Calculated properties

Formula, Symmetry, Case, Theory, Result, lab value
AlGa2BAs4, I-42m, -, r2SCAN, density 4.899 g/cm³; mean distance to the nearest neighbour 2.244 Å; lattice constant a 5.472 Å; lattice constant c 10.80 Å; mean distance from the As site to its first shell of neighbours 2.121 Å, -
Cd4BeSeTe4, Imm2, -, HSE06, density 5.592 g/cm³; mean distance to the nearest neighbour 2.693 Å; lattice constant a 4.395 Å; lattice constant b 4.424 Å; lattice constant c 32.01 Å; mean distance from the Be site to its 4 nearest neighbours 2.481 Å, -
SnInNi2, Cmcm, -, r2SCAN, density 9.500 g/cm³; mean distance to the nearest neighbour 2.640 Å; lattice constant a 6.357 Å; lattice constant b 8.759 Å; lattice constant c 4.406 Å; mean distance from the In site to its 14 nearest neighbours 2.905 Å, -
SnTi, P6/mmm, -, r2SCAN, density 6.105 g/cm³; mean distance to the nearest neighbour 2.878 Å; lattice constant a 5.724 Å; lattice constant c 4.790 Å; mean distance from the Ti site to its 10 nearest neighbours 2.881 Å, -
chalcopyrite BeSiAs2, -, -, r2SCAN, density 4.091 g/cm³; mean distance to the nearest neighbour 2.285 Å; lattice constant a 5.338 Å; lattice constant c 10.65 Å; mean distance from Be to its 4 nearest neighbours 2.259 Å, -
In2YCsI6, R3, -, PBEsol, density 4.314 g/cm³; mean distance to the nearest neighbour 3.150 Å; lattice constant a 8.460 Å; lattice constant c 22.60 Å; mean distance from I to its nearest neighbour 3.015 Å, -
HgNa2Cl2Br2, C2, -, r2SCAN, density 3.957 g/cm³; mean distance to the nearest neighbour 2.645 Å; lattice constant a 7.806 Å; lattice constant b 13.66 Å; lattice constant c 4.130 Å; β of the conventional cell 114.5 °, -
CuAgSc2, Cmcm, -, r2SCAN, density 5.866 g/cm³; mean distance to the nearest neighbour 2.833 Å; lattice constant a 6.711 Å; lattice constant b 9.443 Å; lattice constant c 4.669 Å; mean distance from the Cu site to its 14 nearest neighbours 3.065 Å, -
Sn4NiCu, P4/mmm, -, r2SCAN, density 7.829 g/cm³; mean distance to the nearest neighbour 2.726 Å; lattice constant a 4.463 Å; lattice constant c 6.358 Å; mean distance from the Cu site to its 8 nearest neighbours 2.761 Å, -
VSnTa2S8, Pmm2, -, r2SCAN+D3(BJ), density 5.401 g/cm³; mean distance to the nearest neighbour 2.460 Å; lattice constant a 3.375 Å; lattice constant b 12.20 Å; lattice constant c 5.884 Å; mean distance from the Sn site to its 6 nearest neighbours 2.583 Å, -
ZrHf3O8, I-42m, -, r2SCAN, density 9.468 g/cm³; mean distance to the nearest neighbour 2.052 Å; lattice constant a 5.051 Å; lattice constant c 10.38 Å; mean distance from Hf to its 4 nearest neighbours 2.050 Å; mean distance from Zr to its 4 nearest neighbours 2.078 Å, -
RhNiRu, I4mm, -, r2SCAN, density 11.49 g/cm³; mean distance to the nearest neighbour 2.568 Å; lattice constant a 2.653 Å; lattice constant c 10.78 Å; mean distance from the Rh site to its 12 nearest neighbours 2.634 Å, -
TlCuSe2, P-4m2, -, r2SCAN, density 6.868 g/cm³; mean distance to the nearest neighbour 2.493 Å; lattice constant a 4.199 Å; lattice constant c 5.840 Å; mean distance from the Tl site to its 4 nearest neighbours 2.711 Å, "TlCuSe2 (chalcopyrite, L.T., I-42d): density = 7.11 g/cm³"
HgMgS2, P3m1, -, r2SCAN, density 4.930 g/cm³; mean distance to the nearest neighbour 2.484 Å; lattice constant a 4.108 Å; lattice constant c 6.661 Å; shortest distance from Hg to another atom 2.556 Å, -
HfZrRuZn, I4/mmm, -, r2SCAN, density 10.29 g/cm³; mean distance to the nearest neighbour 2.825 Å; lattice constant a 4.600 Å; lattice constant c 13.30 Å; mean distance from the Zr site to its 14 nearest neighbours 3.026 Å, -
Ag2Zn6B, Fm-3m, -, r2SCAN, density 7.853 g/cm³; mean distance to the nearest neighbour 2.289 Å; lattice constant a 8.059 Å; mean distance from the Zn site to its first shell of neighbours 2.128 Å, -
MgAl2TiO6, R-3, -, r2SCAN, density 3.602 g/cm³; mean distance to the nearest neighbour 1.888 Å; lattice constant a 4.924 Å; lattice constant c 14.63 Å; mean distance from the Mg site to its 6 nearest neighbours 2.109 Å, -
Rb2Na2HgAs2, R-3m, -, HSE06, density 3.703 g/cm³; mean distance to the nearest neighbour 2.958 Å; lattice constant a 5.443 Å; lattice constant c 29.75 Å; mean distance from the Rb site to its 10 nearest neighbours 3.686 Å, -
BaMg2Zn2, I4/mmm, -, r2SCAN, density 4.036 g/cm³; mean distance to the nearest neighbour 2.935 Å; lattice constant a 4.598 Å; lattice constant c 12.32 Å; mean distance from the Ba site to its 16 nearest neighbours 3.682 Å, -
Lu2TeS, R3m, -, r2SCAN, density 9.198 g/cm³; mean distance to the nearest neighbour 2.755 Å; lattice constant a 3.913 Å; lattice constant c 20.81 Å; mean distance from the Lu site to its first shell of neighbours 2.802 Å, -
Ga2CuRu, P4/mmm, -, r2SCAN, density 9.462 g/cm³; mean distance to the nearest neighbour 2.588 Å; lattice constant a 4.187 Å; lattice constant c 3.043 Å; mean distance from the Cu site to its 8 nearest neighbours 2.588 Å, -
TaHfB4, Pmmm, -, r2SCAN, density 11.78 g/cm³; mean distance to the nearest neighbour 2.013 Å; lattice constant a 3.108 Å; lattice constant b 3.388 Å; lattice constant c 5.391 Å; mean distance from the Ta site to its 12 nearest neighbours 2.463 Å, -
BaNiGa, P63/mmc, -, r2SCAN, density 5.830 g/cm³; mean distance to the nearest neighbour 2.766 Å; lattice constant a 4.173 Å; lattice constant c 10.04 Å; mean distance from the Ga site to its 3 nearest neighbours 2.409 Å, -
anticotunnite dilithium oxide, -, -, PBEsol, density 2.171 g/cm³; mean distance to the nearest neighbour 1.946 Å; lattice constant a 5.065 Å; lattice constant b 3.093 Å; lattice constant c 5.835 Å; shortest distance from Li to another atom 1.943 Å, Li2O (Fm-3m): density = 2.013 g/cm³ (given as specific gravity)
CoCr3, Pmmm, -, PBEsol, density 8.137 g/cm³; mean distance to the nearest neighbour 2.396 Å; lattice constant a 2.396 Å; lattice constant b 3.620 Å; lattice constant c 5.057 Å; mean distance from the Cr site to its 12 nearest neighbours 2.500 Å, -
Mn2CoAl, F-43m, -0.5% uniaxial strain along [001], r2SCAN, density 6.315 g/cm³; mean distance to the nearest neighbour 2.557 Å; shortest distance from Al to its first shell of neighbours 2.557 Å; longest distance from Al to its first shell of neighbours 2.557 Å; mean transverse strain 0.224 %, -
LiCsTeO4, F-43m, -, r2SCAN, density 3.571 g/cm³; mean distance to the nearest neighbour 2.065 Å; lattice constant a 8.511 Å; mean distance from the Te site to its 4 nearest neighbours 1.808 Å, -
SnIn2Te4S, P1, -, PBEsol, density 5.176 g/cm³; mean distance to the nearest neighbour 2.674 Å; lattice constant a 6.559 Å; lattice constant b 7.024 Å; lattice constant c 7.095 Å; mean distance from S to its 2 nearest neighbours 2.518 Å, -
Ca3P2O8, C2/m, -, r2SCAN, density 3.480 g/cm³; mean distance to the nearest neighbour 1.714 Å; lattice constant a 9.084 Å; lattice constant b 5.245 Å; lattice constant c 6.911 Å; β of the conventional cell 116.0 °, Ca3P2O8 (phase not stated): density = 3.14 g/cm³ (288 to 298 K)
CrMoTa2, Fm-3m, -, r2SCAN, density 13.46 g/cm³; mean distance to the nearest neighbour 2.734 Å; lattice constant a 6.313 Å; mean distance from the Ta site to its 8 nearest neighbours 2.734 Å, -
GaCs4I5, I4, -, r2SCAN, density 3.738 g/cm³; mean distance to the nearest neighbour 3.521 Å; lattice constant a 11.92 Å; lattice constant c 7.726 Å; mean distance from the Cs site to its 6 nearest neighbours 3.867 Å, -
Sn3TaS5Te3, Pm, -, r2SCAN+rVV10, density 5.584 g/cm³; mean distance to the nearest neighbour 2.592 Å; lattice constant a 6.343 Å; lattice constant b 3.750 Å; lattice constant c 13.51 Å; β of the conventional cell 91.90 °, -